First-principles data

compound  system  functional  remark  result
otherwise H-covered Si(001)-2×1  reaction SnCl4(g) → SnCl3* + Cl* (dissociative adsorption) at neighbouring atoms of two dimers in one row (bare Ge and bare Ge), 2.36 nm² cell  RPBE//r2SCAN+rVV10  not checked against measurements  overall reaction energy, from the separated reactants to the product -1.78 eV
Cl atom transfer from adsorbed SiBr₂Cl₂ to the Si-terminated (112) surface of tetragonal MoSi₂, leaving SiBr₂Cl*  -  r2SCAN+rVV10//rev-vdW-DF2  not checked against measurements  ΔE_r (each adsorbed species calculated separately) -1.60 eV
bare Mo(110) surface  reaction nPrCOOH → C4H7O* + O* + H* (in which further bonds part too; nPrCOOH = butanoic acid), lateral cell area: 1.12 nm²  optB88-vdW//r2SCAN+rVV10  not checked against measurements; other bonds change too  E(adsorbed products) − E(separated reactants) -4.25 eV
the reaction CH3N(C)CH* → CH3NC* + CH* on Rh(111)  -  RPBE//rev-vdW-DF2  not checked against measurements  ΔE_r (each adsorbed species calculated separately) -0.84 eV
the reaction CHCCHCHCHCHO* + O* → CHCCHCCHCHO* + OH* on Ru(0001)  -  r2SCAN+rVV10//rev-vdW-DF2  not checked against measurements  ΔE_r (each adsorbed species calculated separately) 0.40 eV
amorphous SiO₂ with 4.1×10¹⁴ OH/cm²  reaction [C4H10O2Si]H* + HfCp(NMe2)3 → [C4H10O2Si]Hf(C5H5)(NMe2)2* + HNMe2 (HfCp(NMe2)3 = (cyclopentadienyl)tris(dimethylamido)hafnium) at a full inhibitor layer of butyltrihydroxysilane (bound by Si(nBu)(OH)3 + H* → SiC4H11O2* + H2O; 2.8 per nm²), lateral cell area: 1.45 nm²  optB88-vdW//r2SCAN+rVV10  not checked against measurements; one patch of a glass that a learned potential made; the slab has a lower form  E(adsorbed products) − E(separated reactants) -2.05 eV; overall reaction energy, separated reactants to separated products -1.40 eV
pristine (100) surface of TiN  reaction Mo(NtBu)2(NMe2)2 → Mo(NtBu)2(NMe2)* + NMe2* (Mo(NtBu)2(NMe2)2 = bis(tert-butylimido)bis(dimethylamido)molybdenum) at a full inhibitor layer of pyridine (bound by pyridine → C5H4N* + ½ H2; 4.5 per nm²), less one molecule per cell,, lateral cell area: 1.78 nm²  rev-vdW-DF2//r2SCAN+rVV10  not checked against measurements; a product has no bond to the surface, and might desorb  E(adsorbed products) − E(separated reactants) 0.70 eV
reaction Ir(Me-amd)(CO)* → Ir(CO)* + Me-amd* on Ir(111)  Me-amd: N,N'-dimethylacetamidinate  rev-vdW-DF2  this method puts whole depositions too far uphill  ΔE_r (each adsorbed species calculated separately) 0.19 eV
Cl-covered Cu(111) (4.6 Cl atoms per nm² on the terrace)  etch step *CuCl + *Cl → CuCl2(g) (the Cu is an adatom, and takes Cl from the terrace), lateral cell area of 0.88 nm²  r2SCAN+rVV10  not checked against measurements  reaction energy to the adsorbed products, before desorption -0.32 eV
Si(100)-(2×1) with two H per dimer, one on each dimer atom  reaction Si-H* + Hf(NEtMe)4 → Si-NEtMe* + HfH(NEtMe)3 (Hf(NEtMe)4 = tetrakis(ethylmethylamido)hafnium), lateral cell area: 1.18 nm²  optB88-vdW//r2SCAN+rVV10  not checked against measurements  E(adsorbed products) − E(separated reactants) -0.72 eV; overall reaction energy, separated reactants to separated products 0.35 eV; reaction energy for desorption of the gaseous product 1.06 eV